{"compound": "La2Si2O7", "space_group": "P21/c", "method": "r2SCAN meta-GGA", "electron density of states mass [m_e]": 0.71, "effective density of conduction states at 300 K [per cm³]": 1.5e+19, "distance to the next conduction band [eV]": 0.26, "hole mass [m_e]": 3.6, "hole density of states mass [m_e]": 3.2, "effective density of valence states at 300 K [per cm³]": 1.5e+20}
{"compound": "olivine-type LuNaSiO₄", "method": "r2SCAN meta-GGA", "electron density of states mass [m_e]": 0.49, "effective density of conduction states at 300 K [per cm³]": 8.6e+18, "distance to the next conduction band [eV]": 1.02, "hole mass [m_e]": 4.5, "hole density of states mass [m_e]": 5.6, "effective density of valence states at 300 K [per cm³]": 3.4e+20}
{"compound": "CoLaCsCl₆", "space_group": "C2", "method": "r²SCAN+U+rVV10", "electron density of states mass [m_e]": 15, "effective density of conduction states at 300 K [per cm³]": 1.5e+21, "distance to the next conduction band of its spin [eV]": 0.59, "distance to the conduction bottom of the other spin [eV]": 1.26, "hole mass [m_e]": 12, "hole density of states mass [m_e]": 8.8}
{"compound": "Na₃VCO₇P", "space_group": "P2₁/m", "method": "r²SCAN+U", "electron density of states mass [m_e]": 0.62, "effective density of conduction states at 300 K [per cm³]": 1.2e+19, "distance to the next conduction band of its spin [eV]": 0.93, "hole density of states mass [m_e]": 27, "effective density of valence states at 300 K [per cm³]": 3.4e+21, "distance to the next valence band of its spin [eV]": 0.02}